Simulation summary

Compound & Space group & Case & Method & Remark & Result \\
\hline
Co6PtPd & P4/mmm & - & PBEsol & - & a 3.599 Å; lattice parameter c 7.187 Å; density ρ 11.68 g/cm3; average distance from each atom to its closest neighbor 2.540 Å; smallest first-neighbour distance of platinum 2.545 Å; longest center-to-vertex distance in the Pt coordination polyhedron 2.548 Å \\
Fe1 Sb1 Te1 & P21/c & uniaxially strained by +1.5% along [100] & HSE06 & doubtful & effective mass of electrons 0.95 m₀ \\
xenon(II) chloride (XeCl2) & I4/mmm & - & r2SCAN+D4 & - & lowest Γ-point phonon frequency excluding acoustic modes (imaginary reported as negative) 57.09 1/cm; average ε∞ 2.367; isotropically averaged refractive index n(λ → ∞) 1.539; optical birefringence (extraordinary minus ordinary) 0.372 \\
C2H6Zn & P21/c & at 6 GPa & rVV10 & without LO-TO splitting & maximum zone-center phonon frequency (no LO-TO splitting) 3099 1/cm \\
Fe3 N2 & R-3c & - & PBEsol+DMFT & - & largest long-lived d-shell local moment in the paramagnetic state 0.612 Bohr magnetons; largest instantaneous d-shell magnetic moment 1.940 Bohr magnetons; mass enhancement m*/m 1.833 \\
C4H16Cl6N2Pt & Immm & at 8 GPa & HSE06+D3 & - & calculated electronic band gap 3.1 eV \\
Co1 Mo1 Pt1 & Cmmm & - & r2SCAN & - & ΔEf 0.0 eV per atom \\
Pd2 Ta3 & I4/mmm & - & LAK & - & DOS within ~0.2 eV of EF 0.642 states/eV per atom \\
Na2AgAuTe2 & P-6m2 & - & PET-OMat-S (machine-learned potential) & - & ΔEf -0.5 eV per atom \\
NbCoCu4 & F-43m & -3% biaxial strain in the (001) plane & HSE06 & - & calculated electronic band gap 0.0 eV \\
FePd4Ni4 & C2/m & +2% biaxial strain in the (100) plane, other dimensions held & HSE06 & doubtful: the cells may be in different spin or electronic states, so their differences needn't come from the stated change & total magnetic moment per atom 0.9 μB per atom \\
Hf2MnCo3 & R-3m & -0.5% biaxial strain in the (0001) plane & HSE06 & - & total magnetic moment per atom 1.0 μB per atom \\
orthorhombic MnCoSi & Pnma & +3% (001) biaxial strain, out-of-plane dimension fixed & PBEsol & - & average distance from each atom to its closest neighbor 2.350 Å; smallest first-neighbour distance of silicon 2.265 Å; longest center-to-vertex distance in the Si coordination polyhedron 2.572 Å \\
Co3 Fe2 Pt1 & P3m1 & - & PBEsol & - & DOS within ~0.2 eV of EF 1.052 states/eV per atom; spin polarization near the Fermi level -65.08 %; Hill shear modulus 62.61 GPa; E_Hill 172.0 GPa; second-order elastic constant C11 363.8 GPa; second-order elastic constant C12 153.1 GPa \\
Si2 Ti1 Zr2 & P4/mbm & - & PBEsol+DMFT & - & largest long-lived d-shell local moment in the paramagnetic state 0.399 Bohr magnetons; largest instantaneous d-shell magnetic moment 1.656 Bohr magnetons; mass enhancement m*/m 1.189 \\
Li3AgY4Se8 & P-3m1 & - & PBEsol & - & compression modulus 49 GPa \\